DFT results

With transition-state theory on r2SCAN+rVV10, we obtain for the reaction Si-O + H2O → Si-OH + H-O of one molecule with one Si-O bond in amorphous SiO<sub>2</sub> structure of typical density obtained via bond-switching moves (single typical site: bond length 1.62 Å, Si under attack with 4 O neighbors, departing O with 2 Si neighbors and a bond angle of 157°) (remark: not checked against measurements; the glass is a bond-switching model; rough, as the saddle's unstable mode wasn't resolved; no tunnelling or back reaction) a log10 of the prefactor in s⁻¹ (including the zero-point term, 25 °C) of 12.4, a log10 of the rate constant in s⁻¹ (once the molecule is beside the bond, 400 °C) of -3.1, a log10 of the rate per bond in s⁻¹ (in equilibrium with the gas at 1 bar, 400 °C) of -7.5, a log10 of the prefactor in s⁻¹ (including the zero-point term, 400 °C) of 11.8, a log10 of the rate constant in s⁻¹ (once the molecule is beside the bond, 900 °C) of 3.0 and a log10 of the rate per bond in s⁻¹ (in equilibrium with the gas at 1 bar, 900 °C) of -2.2.

With transition-state theory on r2SCAN+rVV10, we obtain for the reaction Si-C + HF → Si-F + H-C of one molecule with one Si-C bond in a-SiCN:H with 39 at.% H (modeled as Si<sub>36</sub>N<sub>22</sub>C<sub>28</sub>H<sub>54</sub>) (attack at Si with 1 N and 3 C nearest neighbors, breaking a typical 1.91 Å bond to C, which has 4 Si neighbors and bond angles of 99°, 102° and 108° with that bond) (remark: not checked against measurements; the glass is a bond-switching model; no tunnelling or back reaction) a log10 of the prefactor in s⁻¹ (including the zero-point term, 900 °C) of 13.0.

With transition-state theory on r2SCAN+rVV10, we obtain for the reaction Si-O + H2 → Si-H + H-O of one molecule with one Si-O bond in methylated silica glass (SiCOH) with three Si atoms per methyl group (simulation cell Si<sub>30</sub>C<sub>10</sub>O<sub>55</sub>H<sub>30</sub>) (one bond selected for low E<sub>TS</sub>, r = 1.62 Å, CN(attacked Si) = 4 O, CN(leaving O) = 2 Si, θ(Si–O–Si) = 122°) (remark: not checked against measurements; the glass is a bond-switching model; no tunnelling or back reaction) a log10 of the prefactor in s⁻¹ (including the zero-point term, 900 °C) of 8.6.